Computed values

At the r2SCAN+U level, triclinic MgFeVP$_4$O$_{14}$ (P1) shows a m(Fe) of 3.95 μB and a m(V) of -1.54 μB.